Calculated properties

Calculations on a 3-atom Ag cluster on TiN(111), with a full layer of NH in the places of the next N (unreacted with the surface) with r2SCAN+rVV10 (remark: this method missed its lab check; an idealized termination) yield an energy of the heaped or upright form less the flat-lying form of -0.31 eV.

With rev-vdW-DF2, we obtain for In_5 cluster on low-cristobalite SiO2(101) with 4.9 single silanol groups per square nanometre (without surface reaction) (remark: the same calculation in r2SCAN+rVV10 missed its lab check; the flat form isn't level) an energy of the heaped or upright form less the flat-lying form of -0.06 eV.

With rev-vdW-DF2, we obtain for Co_5 on clean Si(100)-p(2×2) with buckled dimers (without surface reaction) (remark: the same calculation in r2SCAN+rVV10 missed its lab check; an atom lies within the surface; rests on an intact structure that is metastable against reacting with the surface; its magnetic state differs between methods; the flat form isn't level) an energy of the heaped or upright form less the flat-lying form of -0.01 eV.